Calculated properties

| crystal | symmetry | case | method | remark | result |
|---|---|---|---|---|---|
| scheelite-type LuVO4 | No. 88 | Ca_Lu defect, 1/4 substitution | BEEF-vdW | - | net spin magnetisation per cell 0.999 Bohr magnetons; maximum spin magnetic moment on a single atom 0.097 Bohr magnetons |
| Zr4V2C3N3 | P3m1 | Co substituting for V (next to 6 N), 1 in 6 | r2SCAN+rVV10 | doubtful | net spin magnetisation per cell 5.346 Bohr magnetons |
| MgCrO4 (magnesium chromium oxide) | No. 12 | N_O defect (site 3 of 5), 1/32 substitution | r2SCAN | - | net spin magnetisation per cell 1 Bohr magnetons; maximum spin magnetic moment on a single atom 0.591 Bohr magnetons |
| In2Al4As3Sb3 | No. 156 | Al_Sb^× defect (site 2 of 3), 48-atom simulation cell | PBEsol | doubtful | net spin magnetisation per cell 0.127 Bohr magnetons; maximum spin magnetic moment on a single atom 0.015 Bohr magnetons |
| Ga2AlN3 (gallium aluminum nitride) | No. 6 | Mg_Al defect (site 2 of 2), 1/8 substitution | r2SCAN | doubtful | net spin magnetisation per cell 0.464 Bohr magnetons; maximum spin magnetic moment on a single atom 0.087 Bohr magnetons |
| M-type YTaO4 | - | Cd_Ta defect, 1/4 substitution | r2SCAN | - | net spin magnetisation per cell 3 Bohr magnetons; maximum spin magnetic moment on a single atom 0.667 Bohr magnetons |
| tialite (Al2TiO5) | - | Ta_Ti defect, 1/6 substitution | PBEsol | doubtful | net spin magnetisation per cell 0.104 Bohr magnetons; maximum spin magnetic moment on a single atom 0.140 Bohr magnetons |
| hilgardite-1A (Ca2H2B5O10Cl) | - | V_H^× defect (site 1 of 2), 40-atom simulation cell | PBEsol | - | net spin magnetisation per cell 1 Bohr magnetons; maximum spin magnetic moment on a single atom 0.432 Bohr magnetons |
| LiSr4Fe3O12 (lithium strontium iron oxide) | No. 229 | O_i^× defect, 40-atom simulation cell | r2SCAN | doubtful | net spin magnetisation per cell 20.39 Bohr magnetons |
| fergusonite LaNbO4 | - | Ru_Nb defect, 1/4 substitution | LDA | - | net spin magnetisation per cell 1 Bohr magnetons; maximum spin magnetic moment on a single atom 0.592 Bohr magnetons |
| NbCrPt6 intermetallic | No. 123 | V_Nb^× defect, 32-atom simulation cell | HSE06 | doubtful | net spin magnetisation per cell 14.33 Bohr magnetons |
| cubic La2O3 | Ia-3 | K substituting for La (site 1 of 2), 1 in 16 | r2SCAN | - | net spin magnetisation per cell 2 Bohr magnetons; maximum spin magnetic moment on a single atom 0.152 Bohr magnetons |